the Langmuir–Hinshelwood reaction O* + H$_{2}$O* → 2 OH* on Mo(110) was studied in RPBE//rev-vdW-DF2 (remark: a lower minimum lies just before the saddle), where its activation barrier with respect to the separately adsorbed reactants equals 0.45 eV. the reaction SiH4* + Br* → SiH3* + HBr* on Si-terminated C49-TiSi2(021) (axes a < c < b) was studied in rev-vdW-DF2 (remark: this method missed its lab check; DFT didn't follow the whole path), where its activation barrier with respect to the separately adsorbed reactants equals 0.88 eV. Within optB88-vdW//rev-vdW-DF2, the reaction Ir(cod)(Cp)* + H* → Ir(cod)* + CpH* on Ir(211) (cod: 1,5-cyclooctadiene) (remark: the same calculation in rev-vdW-DF2 missed its lab check; the path may rise further; only an estimate, as no saddle converged) is found to have an activation barrier with respect to the separately adsorbed reactants of 1.12 eV. Within r2SCAN+rVV10//rev-vdW-DF2, the elementary step CH$_{3}$C* + O* → CH$_{2}$C* + OH* on Ni(111) (remark: the same calculation in rev-vdW-DF2 missed its lab check) is found to have an activation barrier with respect to the separately adsorbed reactants of 1.22 eV. Within RPBE//rev-vdW-DF2, the surface reaction TiCl$_{4}$* + AlH$_{2}$* → AlH$_{2}$Cl* + TiCl$_{3}$* on the Al-terminated γ-TiAl(110) surface is found to have an activation barrier with respect to the separately adsorbed reactants of 0.39 eV. Within optB88-vdW//rev-vdW-DF2, the reaction Ru(EtCp)(dmpd)* + O* → Ru(CH3C(CH2)CC(CH2)CH3)(EtCp)* + OH* on Ru(10-11) (dmpd: 2,4-dimethylpentadienyl) (remark: the same calculation in rev-vdW-DF2 missed its lab check) is found to have an activation barrier with respect to the separately adsorbed reactants of 1.74 eV. Within r2SCAN+rVV10//rev-vdW-DF2, the conversion of Al(CH$_{3}$)* + H* to Al* + CH$_{4}$* over RuAl(100) with Al termination (remark: the same calculation in rev-vdW-DF2 missed its lab check; a lower minimum lies just before the saddle) is found to have an activation barrier with respect to the separately adsorbed reactants of 1.40 eV. Within RPBE//rev-vdW-DF2, the reaction ScCp2Cl* + Al(C2H5)2* → ScCp2* + Al(C2H5)2Cl* on Al/Sc-terminated Al3Sc(111) (remark: the path may rise further; only an estimate, as no saddle converged) is found to have an activation barrier with respect to the separately adsorbed reactants of 1.20 eV. the reaction CH2C(O)CHCCHCH* + O* → CH2C(O)CHCCHC* + OH* on Rh(111) was studied in optB88-vdW//rev-vdW-DF2 (remark: the same calculation in rev-vdW-DF2 missed its lab check), where its activation barrier with respect to the separately adsorbed reactants equals 1.59 eV. the elementary step C$_{2}$H$_{4}$* + O* → CH$_{2}$CH* + OH* on Pt(111) was studied in optB88-vdW//rev-vdW-DF2 (remark: the same calculation in rev-vdW-DF2 missed its lab check), where its activation barrier with respect to the separately adsorbed reactants equals 1.48 eV. the reaction of adsorbed SiH$_{4}$ with adsorbed Cl to give adsorbed SiH$_{3}$ and HCl on silicon-terminated IrSi(011) (lattice constants b < a < c) was studied in r2SCAN+rVV10//rev-vdW-DF2 (remark: the same calculation in rev-vdW-DF2 missed its lab check), where its activation barrier with respect to the separately adsorbed reactants equals 1.31 eV. the reaction of Al(N(CH$_{3}$)$_{2}$)2* with TaCl$_{5}$* to form Al(N(CH$_{3}$)$_{2}$)2Cl* and TaCl$_{4}$* on Al-terminated Al$_{3}$Ta(110) was studied in optB88-vdW//rev-vdW-DF2 (remark: the same calculation in rev-vdW-DF2 missed its lab check; a lower minimum lies just before the saddle; the top lies below the separated reactants or products), where its activation barrier with respect to the separately adsorbed reactants equals -0.04 eV.